Calculated properties

- fcc Cu symmetric tilt Σ5 (310)/[001] GB with Te solute, 1 solute atom per 0.81 nm²: RPBE (remark: the same calculation in r2SCAN missed its lab check) E_seg at the most favorable segregation site, relative to a substitutional site in bulk Cu (negative if bound) -0.98 eV
- interfacial S in the Cu(111)/TaN(111) coincidence cell (rocksalt TaN terminated by Ta), most compressed Cu site, solute density 1/0.72 nm⁻², coincidence cell 13:9, twist 13.9°, ε(TaN) = -2.3%, -2.3%: r²SCAN (remark: not checked against measurements; an idealized interface, with no sites tried inside the TaN; the partner has distorted) solute segregation energy, referenced to a substitutional site in bulk Cu (negative values favour segregation) -1.08 eV